First-principles data

crystal & symmetry & functional & remark & result \\
\hline
monoclinic Na$_2$AgNpO$_6$ & C2/m & r²SCAN shifted to the HSE06 gap & Its Ag is formally divalent, but has no moment here. Opposed spins weren't tried, and may lie lower and have a far wider gap, so this state and its values may be false & static refractive index n(0) 2.37; optical dielectric constant 5.62; optical constant n at 589 nm 2.83; long-wavelength birefringence 0.511; birefringence Δn at 589 nm 1.039; photon energy at which the direct absorption coefficient reaches 1 μm⁻¹ 2.20 eV \\
ScPt6Sb & P4/mmm & r²SCAN & - & modulus of elasticity in shear 63.5 GPa; elastic modulus (E) 173 GPa; lateral contraction ratio ν 0.36; crystal density 17.2 g/cc; hydrostatic bulk modulus 214 GPa; universal anisotropy index A^U 0.24 \\
rhombohedral Sr$_2$PtAl & R3m & r²SCAN+rVV10 & - & bulk elastic modulus 28 GPa \\
orthorhombic GdTbAg$_2$S$_4$ & Cmm2 & r²SCAN & - & net magnetisation (Tb-4f moments not included) 0.00 μB per formula unit \\
tetragonal SrLa$_2$Au$_2$ & P4/mbm & r²SCAN & - & reflectivity (450 nm) 52 %; reflectivity (550 nm) 59 %; reflectivity (633 nm) 63 %; reflectivity (650 nm) 62 % \\
Cr4VTe8 & P-3m1 & r²SCAN+rVV10 & - & formation enthalpy -0.44 eV per atom \\
hexagonal LaHS & P6$_3$/mmc & r²SCAN & - & shortest La–H distance 2.34 Å; shortest La–S distance 3.02 Å \\
tetragonal LiBiHg$_2$S$_4$ & I$\bar{4}$2m & r²SCAN+rVV10 & - & avg. Bader vol. (Li) 3.6 Å³; avg. Bader vol. (Bi) 27.7 Å³; avg. Bader vol. (Hg) 25.4 Å³; avg. Bader vol. (S) 30.8 Å³ \\
monoclinic Tl$_3$CeDy$_2$S$_6$ & C2/m & r²SCAN+rVV10 & - & volume per atom 26.4 Å3/atom \\
Sr2PtAgIn4 & Amm2 & r²SCAN & - & ħω_p 4.30 eV; root-mean-square Fermi velocity 6.71 ×10⁵ m/s; resistivity–mean free path product (ρλ) 19.2 ×10⁻¹⁶ Ω m²; lowest Drude plasma frequency 3.79 eV; highest plasma frequency ω$_p$ in any direction 4.58 eV; ρλ along the most favorable axis 17.7 ×10⁻¹⁶ Ω m² \\
tetragonal Sr$_2$CaPt$_4$In$_3$ & P$\bar{4}$m2 & r²SCAN & - & formation enthalpy -0.81 eV per atom \\
Y4Al & I4/m & r²SCAN & - & occupation n_4d per Y atom 2.0; band center ε_4d − E$_F$ of occupied Y states -1.16 eV; occupation n_3p per Al atom 2.4; band center ε_3p − E$_F$ of occupied Al states -1.89 eV \\
monoclinic BiGaAl$_2$S$_6$ & C2/c & r²SCAN+rVV10 & - & shortest Al–S distance 2.19 Å; shortest Ga–S distance 2.27 Å; shortest Bi–S distance 2.68 Å \\
NaCaMgCrSi4O12 & C2 & r²SCAN+U & - & spin splitting between the valence band edges 0.82 eV; opposite-spin CBM relative to the overall CBM 1.12 eV \\
hexagonal NdNiIn & P$\bar{6}$2m & r²SCAN & - & ε$_2$^inter(0.5 eV) 53; ε$_2$^inter(0.75 eV) 35; ε$_2$^inter(1 eV) 29; ε$_2$^inter(1.25 eV) 23; ε$_2$^inter(1.5 eV) 22; ε$_2$^inter(2 eV) 25 \\
hexagonal La$_3$FeIn$_3$Ge$_2$ & P$\bar{6}$2m & r²SCAN & - & principal component of the electric field gradient at the indium site -12.5 ×10²¹ V/m²; EFG asymmetry parameter η at the In site 0.12; abs(C$_Q$) for In 234 MHz; highest In NQR frequency 38.9 MHz; principal component of the electric field gradient at the germanium site -11.5 ×10²¹ V/m²; EFG asymmetry parameter η at the Ge site 0.03 \\